SrSn3O4 (P-62c, hexagonal) by PBEsol -> bulk elastic modulus 45 GPa
CsScCdCl6 (P312, trigonal) by PET-MAD-S 1.6 (machine-learned potential) -> bulk elastic modulus 18 GPa